Computed values

r2SCAN+rVV10 gives the ZrP$_{2}$O$_{6}$F$_{2}$(0001) surface (P$\bar{3}$m1) a surface energy γ of 0.15 J/m². DFT-r2SCAN predicts that the (11-2) surface of HfNb6Mo2 (C2/m) has a surface energy γ of 2.49 J/m². DFT-r2SCAN predicts that the Mn$_{2}$RhPb(114) surface (I$\bar{4}$m2) has a surface energy γ of 1.02 J/m². DFT-r2SCAN gives the CaIr$_{2}$Ge$_{2}$(001) surface (I4/mmm) a surface energy γ of 1.03 J/m². DFT-r2SCAN predicts that the (20-23) surface of CrN2 (P63/mmc) (no spin) (remark: may be polar) has a surface energy γ of 2.77 J/m². DFT-r2SCAN predicts that the Cs$_{2}$Li$_{3}$GaO$_{4}$(001) surface (Ibam) has a surface energy γ of 0.27 J/m². DFT-r2SCAN gives the (010) surface of ZrFe6Ga6 (Immm) a surface energy γ of 1.74 J/m². r2SCAN+D4 gives the (11-1) surface of P2Br4 (P-1) a surface energy γ of 0.11 J/m².